First-principles data

We ran r2SCAN on monoclinic HfZr5C6 (space group C2/m, No. 12) and found that its enthalpy of formation is -1.01 eV per atom.
We ran PBEsol on LiMg2In3 (space group P4/mmm) and found that its enthalpy of formation is -0.18 eV per atom.
When rhombohedral TlLaO2 (space group R-3m, No. 166) is calculated with r2SCANh, the enthalpy of formation is -2.44 eV per atom.
When La8Cu7O19 (space group C2/c) is calculated with r2SCAN+U, the enthalpy of formation is -2.54 eV per atom.
We ran r2SCAN on orthorhombic Rb20Ge5O4 (space group I222, No. 23) and found that its enthalpy of formation is -0.58 eV per atom.
When VCrAlGe (space group F-43m) is calculated with r2SCAN, the enthalpy of formation is -0.12 eV per atom.
When orthorhombic ordered Ga0.5Al0.5N (space group Pmc2_1, No. 26) is calculated with r2SCAN+rVV10, the enthalpy of formation is -1.19 eV per atom.
We ran r2SCAN on rhombohedral GeC3Cl (space group R32, No. 155) and found that its enthalpy of formation is -0.25 eV per atom.
We ran r2SCAN+U on orthorhombic PdMoO4 (space group Cmmm, No. 65) and found that its enthalpy of formation is -1.35 eV per atom.
We ran r2SCAN+rVV10 on CuMg2Se6 (space group Pbca) and found that its enthalpy of formation is -0.69 eV per atom.
When tetragonal Li6Mg2CdSi3Te12 (space group I-4, No. 82) is calculated with r2SCAN, the enthalpy of formation is -0.72 eV per atom.
We ran HSE06 on tetragonal GaIrTeO6 (space group P4_2nm, No. 102) and found that its enthalpy of formation is -1.16 eV per atom.
We ran HSE06 on triclinic K3Na2LiAsP17 (space group P1, No. 1) and found that its enthalpy of formation is -0.35 eV per atom.
We ran HSEsol on orthorhombic LiCaBr3Cl2 (space group Ima2, No. 46) and found that its enthalpy of formation is -1.55 eV per atom.
We ran r2SCANh on beta-Ga2Se3 (space group Cc, No. 9) and found that its enthalpy of formation is -0.74 eV per atom. In experiments on Ga2Se3 (phase not stated), the formation enthalpy is -406 kJ/mol (298 K, emf cell).
When orthorhombic Cr3GeB4 (space group Pmmm, No. 47) is calculated with PBEsol, the enthalpy of formation is -0.32 eV per atom.
We ran r2SCAN on trigonal Sr3TiV2O9 (space group P-3m1, No. 164) and found that its enthalpy of formation is -3.18 eV per atom.
When NH4F-I is calculated with optB86b-vdW, the enthalpy of formation is -0.91 eV per atom. When NH4F (P63mc) is measured, the formation enthalpy is -463.96 kJ/mol (solid, 298 K).
We ran r2SCAN on tetragonal ordered TaW0.5Mo1.5N (space group P4mm, No. 99) and found that its enthalpy of formation is -0.65 eV per atom.
When PdV2S6 (space group C2/m) is calculated with r2SCAN+rVV10, the enthalpy of formation is -0.75 eV per atom.
When Lu2PdSi3 (space group C2221) is calculated with r2SCAN, the enthalpy of formation is -0.85 eV per atom.
We ran HSE06 on AgGa3As2S2 (space group P-4m2) and found that its enthalpy of formation is -0.51 eV per atom.
We ran r2SCAN on monoclinic Ti10O13N3 (space group Cm, No. 8) and found that its enthalpy of formation is -2.94 eV per atom.
When Cs4Ni3O5(O2) (space group C2/m) is calculated with r2SCAN+U, the enthalpy of formation is -1.17 eV per atom.
We ran r2SCAN on tetragonal Hf4TaN5 (space group I4/m, No. 87) and found that its enthalpy of formation is -1.71 eV per atom.
We ran r2SCAN+U on high-pressure (VO)2P2O7 and found that its enthalpy of formation is -2.47 eV per atom.
We ran r2SCAN on orthorhombic Ir2InP (space group Pmmn, No. 59) and found that its enthalpy of formation is -0.49 eV per atom.
When trigonal YTiTaO6 (space group P-3, No. 147) is calculated with r2SCANh, the enthalpy of formation is -3.48 eV per atom.
We ran r2SCAN+rVV10 on monoclinic (NO)(PF6) (space group Pc, No. 7) and found that its enthalpy of formation is -2.14 eV per atom.
When L12 Cu3Al is calculated with r2SCAN, the enthalpy of formation is -0.19 eV per atom. Measurements on Cu3Al (phase not stated) find a formation enthalpy of -16.8 kcal/mol (298 K).
We ran r2SCAN+rVV10 on trigonal Cs2Rb6Pd (space group P-3m1, No. 164) and found that its enthalpy of formation is 0.07 eV per atom.
When hexagonal FeMoN2 (space group P6_3/mmc, No. 194) is calculated with r2SCAN, the enthalpy of formation is -0.40 eV per atom.